Simulation summary

LAK on r2SCAN geometries run on amorphous oxide of Ga and Zn in the atomic ratio 1:1, O atom (neighbours Ga at 1.82 Å (which has 4 O), Zn at 1.92 Å (4 O), Zn at 1.97 Å (4 O); 2.42 Å from the defect) at interstitial H (charge 0; as H on metal; nearest metals Zn at 1.8 Å, Zn at 1.9 Å, Zn at 2.2 Å, Zn at 2.6 Å and Zn at 2.8 Å) (remark: a learned potential made the glass; the structure isn't a minimum in HSE06; this form is never the stable one in HSE06) finished: local s spin magnetization inside the PAW sphere = 0.005 electrons, p contribution to the atom's net spin in its projector augmented-wave (PAW) sphere = 0.100 electrons
PBEsol run on rutile-type TiO₂–GeO₂ superlattice with (100) interfaces, 1 and 3 cation planes in turn, stress-free, space group P2/m, the ideal rutile cell's axes (remark: not checked against measurements) finished: lattice parameter a = 4.481 angstrom, b-axis lattice constant = 4.480 angstrom, cell length c = 2.887 angstrom, formula-unit volume = 28.98 Å^3, largest cell-angle deviation Δθ_max from 90° = 0.1 °
LAK on r2SCAN geometries run on a-InGaZnO₄ obtained at a quenching rate of 3 K ps⁻¹, Zn atom (bonded to 4 O; 2.82 Å from the defect) at an O vacancy (charge 0; the missing O was bonded to 1 In, 1 Ga and 2 Zn; nearest metals Ga at 1.7 Å, Zn at 1.7 Å, In at 2.6 Å, Zn at 2.8 Å and Ga at 3.7 Å) (remark: such values missed their lab check; a learned potential made the glass) finished: C_Q(⁶⁷Zn) = 34.8 MHz
PBEsol run on adsorbed copper cluster of 4 atoms on clean TaC(100), unreacted with the surface (remark: the same calculation in r2SCAN+rVV10 missed its lab check) finished: energy of the heaped or upright form less the flat-lying form = 0.69 eV
HSE06 run on cassiterite (tin dioxide), Li_{Sn} defect finished: photoluminescence linewidth at room temperature for recombination of a valence-band hole with the defect in charge state -2 = 0.53 eV
rev-vdW-DF2 run on CH₃NCH(a) → CH₃N(a) + CH(a), CoAl(110), Al/Co termination finished: C-N separation at the saddle point for the dissociating bond = 1.91 angstrom, imaginary frequency of the transition state (magnitude, rigid slab) = 456 cm⁻¹, Bader charge on the adsorbate in the transition state (net) = -1.66 e, ZPVE correction to the forward barrier height = -0.08 eV
r2SCAN+rVV10 run on freestanding (110)-oriented film of rocksalt MgO (Fm-3m, 5 cation layers thick), bare (remark: not checked against measurements) finished: effective CN in cation plane 1, numbered from the surface inward and averaged over both faces = 3.9, effective CN in cation plane 2, numbered from the surface inward and averaged over both faces = 5.9, effective CN in cation plane 3, numbered from the surface inward and averaged over both faces = 6.0
scalar-relativistic r2SCAN run on an isolated pair of neutral Rh and Ag atoms, lowest electronic state found, spin-unrestricted finished: excess of α over β electrons at an interatomic distance of 1.6 Å = 0.00, excess of α over β electrons at an interatomic distance of 1.8 Å = 2, excess of α over β electrons at an interatomic distance of 2 Å = 2, excess of α over β electrons at an interatomic distance of 2.2 Å = 2, excess of α over β electrons at an interatomic distance of 2.4 Å = 2
r2SCAN+rVV10 run on Ru(0001) slab, initially bare, with S surface coverage of 11.9 atoms per square nanometre, reaction 1/2 S2(g) → S(surface), 0.76 nm² cell (remark: this method missed its lab check; a rebuilt layer, which a real surface needn't reach) finished: avg. reaction energy, zero to current coverage = -2.46 eV, incremental reaction energy, averaged from 7.9 per nm² up to this coverage = -1.02 eV
transition-state theory on HSE06-D3(BJ)//r2SCAN+rVV10 run on mono-H-terminated Si(111), one H per top-layer Si, etch step I2(g) → I (on its neighbour I) + I (on the site's own Ge), with the surface's Ge-I parted, which frees I2 (the first reaction of I2 near the Ge-Si back bond of (*Si)GeI3), 1.15 nm² cell (remark: r2SCAN+rVV10 missed its lab check on barriers; another bond may react more easily) finished: log10 of the rate per empty site in s⁻¹ for gas-phase reactant at 1 Torr crossing the barrier at 250 °C = -2.3, log10 of the rate per empty site in s⁻¹ for gas-phase reactant at 1 Torr crossing the barrier at 600 °C = -0.4, log10 of the kinetic constant in s⁻¹ for the adsorbed molecule passing over the barrier at 25 °C = -7.0, log10 of the kinetic constant in s⁻¹ for the adsorbed molecule passing over the barrier at 250 °C = 1.4, log10 of the kinetic constant in s⁻¹ for the adsorbed molecule passing over the barrier at 600 °C = 5.9
r2SCAN-D4//ωB97X-D3(BJ) run on gas-phase dissociative ionization e⁻ + BMe3(NH3) → BMe3 + NH3⁺ + 2 e⁻ (remark: not checked against measurements) finished: thermochemical threshold at 0 K = 10.46 eV
HISS run on Ga_In with added H near the a-HfO₂/a-In₂O₃ interface, 3.1 Å into the amorphous In2O3 from interface 1 (remark: one site in one model; a metastable level in HSE06; the glass itself may hold the carrier; the same calculation in HSE06 missed its lab check) finished: Fermi level above the amorphous In₂O₃ VBM at which charge states +3 and +2 have equal formation energy = 2.65 eV
rev-vdW-DF2//PBE0-D3(BJ) run on gas-phase reaction Al(N(CH3)2)3 → AlH(N(CH3)2)2 + CH3NCH2 (remark: not checked against measurements) finished: ΔH_rxn at 298 K = 153.8 kJ mol⁻¹
ωB97X-D3(BJ) run on the gas-phase ligand exchange AlCl3 + BH3 → AlHCl2 + BH2Cl finished: length of the first reactant's aluminum–chlorine bond undergoing reaction = 2.07 angstrom, MBO of the reacting Al–Cl bond in reactant 1 = 1.27, Hirshfeld partial charge on the Al atom of the first reactant = 0.54 e, length of the reacting B–H bond in the second reactant = 1.20 angstrom, B–H Mayer bond order in the second reactant (reacting bond) = 0.98, q_Hirshfeld(B) in reactant 2 = 0.18 e
PBEsol run on anatase TiO₂:Al,V (1 Al and 1 V at Ti sites, 16-formula-unit cell), lowest arrangement found, stress-free, space group P1, the ideal anatase cell's axes a ≤ b (remark: not checked against measurements; includes local shifts around the defects) finished: average Ti polar off-centering along a = 0.007 angstrom, average Ti polar off-centering along b = 0.003 angstrom, mean polar off-centring of titanium along the c axis = 0.007 angstrom
RPBE//rev-vdW-DF2 run on the reaction Al(C2H5)(Cp)* → Al(Cp)* + C2H5* on Al-terminated Al3Ti(110) (remark: the saddle has no imaginary mode on a rigid slab) finished: activation energy from the adsorbed reactant = 0.09 eV
LAK run on inverse perovskite Ba₃PbO, r2SCAN structure (remark: without dispersion, so weakly bound layers or chains may lie too far apart; its Fermi surface is small, so slight doping could change this greatly; it has a gap, or nearly one, in some functional, so may be no metal) finished: average Fermi velocity = 4.71 ×10⁵ m/s
rev-vdW-DF2//r2SCAN+rVV10 run on H-terminated Si(001)-(2×1) with a subsurface Ge neighbour (one atom, just below the reaction site), reaction SiH4(g) + H* → SiH3* + H2(g) (exchange with a surface group; the molecule's Si atom gives one of its own H atoms to the leaving group, and takes the surface's) at a surface Si atom, 2.36 nm² cell (remark: not checked against measurements) finished: E_ads of the unreacted molecule (negative = bound) = -0.20 eV, E_rxn (separated products vs. separated reactants) = -0.21 eV, reaction energy from separated reactants to adsorbed products, before desorption = -0.24 eV, energy needed to release the adsorbed product into the gas phase = 0.03 eV
r2SCAN run on diamond-cubic Ge in Fd-3m, Mo on Ge's site, net spin 2 μB at charge 0 and 1 μB at charge -1 (remark: the spin is unsure; one charge would lose its carrier to a band; this method missed its lab check) finished: acceptor ionization energy (0/−1) = 0.55 eV, E_CBM - E(0/−1) = -0.10 eV
DD-RSH-CAM run on 2H-tungsten diselenide, Nb_{W} defect (remark: this method missed its lab check) finished: highest stable charge q = 0.00 e, lower limit of the stable charge states = -1 e
detailed balance with unit sticking on optB88-vdW//rev-vdW-DF2 run on MoI3 adsorbed on Si-terminated tetragonal MoSi2(112) (remark: the same calculation in rev-vdW-DF2 missed its lab check on binding energies) finished: log10 of the desorption rate constant in s⁻¹ at 200 °C = -37.7, log10 of the desorption rate constant in s⁻¹ at 300 °C = -27.9, log10 of the desorption rate constant in s⁻¹ at 400 °C = -21.1
TASK run on N on O's site with added F near the interface of amorphous Al2O3 on amorphous InGaZnO4, 2.5 Å into the amorphous InGaZnO4 from interface 1 (remark: one site in one model; the glass itself may hold the carrier; includes a wider rearrangement of the stack; an unsure charge correction; the same calculation in HSE06 missed its lab check) finished: Fermi level above the amorphous InGaZnO₄ VBM at which charge states +1 and -2 have equal formation energy = 0.73 eV
r2SCAN+rVV10 run on oxygen-deficient Lu-doped rutile TiO₂ (2 Ti-site Lu and 1 O vacancy in 16 f.u.), lowest arrangement found, stress-free, space group P1, the ideal rutile cell's axes a ≤ b (remark: this method missed its lab check; the rutile cell can't hold a distortion that may lower it; the cell is polar, so this may be a frozen ferroelectric's response; undoped rutile TiO2 comes out much too soft) finished: soft-mode frequency (E ∥ a) = 141 cm⁻¹, soft phonon frequency for polarization along b = 141 cm⁻¹, soft-mode frequency (E ∥ c) = 51 cm⁻¹, fraction of the a-axis ionic permittivity due to the soft mode = 0.13, ratio of the soft-mode dielectric strength to the ionic permittivity along b = 0.10, soft-mode fraction of the ionic dielectric constant along c = 0.57
CCSD(T)//ωB97X-D3(BJ) run on insertion channel of the gas-phase SiH₂ + MoO₂Cl₂ reaction leading to MoO₂(SiH₂Cl)Cl (remark: the same calculation in ωB97M-V missed its lab check on transition metals' reaction enthalpies; a species has a lower, rearranged form) finished: heat of reaction ΔH at 298 K = -198.8 kJ mol⁻¹
HSE06 on r2SCAN geometries run on Si₃Ge in the P-4m2 structure with 2.08% substitution of Si by Ga (7.5×10²⁰ cm⁻³), ordered alloy, periodic array of neutral dopants, site beside 2 Si and 2 Ge, at the undoped r2SCAN lattice, site symmetry mm2, no spin-orbit coupling (remark: this method missed its lab check; another form is close in energy, and other methods may prefer it) finished: optical effective mass along c of the undoped host in the rigid-band approximation at the same hole concentration = 0.347 m_0, m*_opt ⊥ c (rigid-band model of the undoped host at the same hole density) = 0.349 m_0
LC-ωPBE-D3(BJ)/SMD//B3LYP-D4 run on aqueous-phase Si–O bond scission in the SiO₂ cluster model Si(OH)₂F-OSi(OH)₃ by HF in the presence of acetic acid, 3 further explicit waters, etchant at 1 mol/L, its parts already together, associative path (remark: this method missed its lab check; the change with temperature is unreliable) finished: log10 k (Eyring, per bond, k in s⁻¹, 80 °C, 1 M preassociated etchant) = 5.0
LDA run on rocksalt MgO with 1 Mg replaced by Be in a supercell of 16 formula units, (001) film clamped to the lattice of NbN, space group Cm, pseudocubic axes a ≤ b, single domain at 0 K and fixed strain (remark: not checked against measurements; r2SCAN+rVV10 missed a lab check of how strain shifts anatase's soft mode; r2SCAN+rVV10 misses the rise in permittivity seen in real (Be,Mg)O films) finished: P_ind normal to the film (E = 1 MV/cm, softer sense) = 0.61 μC/cm2, volumetric energy storage density (ESD) at 1 MV/cm across the film thickness in the softer bias polarity = 0.31 J/cm³
HSE06-D3(BJ)//r2SCAN+rVV10 run on AlF₃ in the amorphous phase, reaction AlBr* + F* + HBr(g) → AlBr2* + HF(g) at a top Al atom (originally bonded to 5 F), 1.39 nm² cell (remark: not checked against measurements; one site of one small amorphous model) finished: ligand uptake energy (negative = exothermic) = 0.31 eV
PBEsol run on wurtzite GaN alloyed with Y at 16.7% of the cation sites, (0001) film at +3% biaxial strain, one quasi-random Ga40Y8N48 cell, lowest unconstrained path found for polarization reversal in 48 formula units (remark: not checked against measurements) finished: polarization switching barrier = 72.3 meV per formula unit
LDA run on tetragonal (P42/nmc) HfO₂:Y with Y at a cation-site fraction of 6.25% and compensating V_O at an O-site fraction of 1.56%, clamped to the polar phase's (001) plane at 0% biaxial strain, in its own lowest orientation, one quasi-random Hf30Y2O63 cell (remark: not checked against measurements; the tetragonal cell is distorted, and is tetragonal only on average) finished: mean high-frequency relative permittivity = 5.09
LDA on r2SCAN+rVV10 geometries run on free-standing ZrO₂ slab (parent phase: polar orthorhombic Pca21, orientation: (101), cation layers: 8), polar axis c, with 1 H2O taken up on each face per 37 Å² cell (remark: the same calculation in r2SCAN+rVV10 missed its lab check; includes the effect of the field from its faces' net charge; it may have no barrier to the lower form; only metastable) finished: mean H₂O uptake energy per molecule, relative to the adsorbate-free film (negative if downhill) = -2.138 eV
optB88-vdW//rev-vdW-DF2 run on the reaction CH3OH* + Br* → CH3O* + HBr* on Mo(110) precovered with 5.3 Br per nm², 1.12 nm² cell (remark: the same calculation in rev-vdW-DF2 missed its lab check on clean surfaces' barriers; the layer rearranges into a higher form than its reference, and a lower one may exist) finished: reaction barrier referenced to the separately adsorbed reactants = 1.29 eV, reverse Ea relative to isolated adsorbed products = 0.58 eV